PET-OMAD-S (machine-learned potential) run on Sr3BiO6 (R-3), neutral Sr-on-Bi antisite (site 2 of 2), 40-atom cell, from the pure elements finished: formation energy E_f = 2.4 eV
DFT-r2SCAN run on distorted-rutile NbO2 (I4_1/a, #88), neutral H interstitial defect, 48 atoms per supercell finished: calculated max. energy gap near EF = 0.473 eV, calculated HOMO-LUMO gap = 0.000 eV; vs measured: undoped NbO2 (I41/a): band gap = 0.88 eV
DFT-PBEsol run on YSc2AlC (P4/mmm, #123), neutral Y-on-Al antisite defect, 30 atoms per supercell finished: average DOS within approximately ±0.4 eV of the Fermi level = 0.612 states/eV per atom
r²SCAN+SOC run on YSc2Rh3 (P4/mmm, #123), neutral Sc-on-Y antisite defect, 24-atom cell, μi = μi(pure element) finished: formation energy E_f = -0.4 eV
vdW-DF3-opt2 run on Zn2CdInGa2 (P4mm, #99) finished: average DOS within approximately ±0.4 eV of the Fermi level = 0.392 states/eV per atom
HISS run on AgTl2CrCl6(010) (C2/m, #12), 10.3 Å thin film finished: electron affinity = 4.4 eV
DFT-PBEsol run on Zr3PdZn2 (P4/mmm) finished: average volume per atom = 18 A^3/atom
optB88-vdW run on FeMoO4Cl (P4/nmm, #129), sheet, 1-layer slab (remark: not the ground state) finished: magnetic moment = 0.7 Bohr magnetons per atom
DFT-PBEsol run on FePd4 (I4/m, #87) finished: a-axis length = 6.066 Å, c-axis lattice parameter = 3.835 Å, mass per unit volume = 11.33 g/cm^3, mean nearest-neighbour distance = 2.694 Å, min. internuclear distance = 2.692 Å
DFT-HSE06 run on chalcopyrite ZnGeP2 (I-42d), B substituting for Zn, 1 in 10 finished: calculated max. energy gap near EF = 1.701 eV, calculated HOMO-LUMO gap = 0.000 eV; vs measured: undoped ZnGeP2 (I-42d): band gap = 2.1 eV (single crystal, 300 K)
BEEF-vdW run on Sr2IrO3 (Immm, #71) (remark: doubtful: it includes the strain energy of another functional's geometry) finished: ΔHf = -2.0 eV per atom
HSE12 run on MnCo4(110) (I4/m, #87), 7.7 Å thin film finished: work function φ = 4.3 eV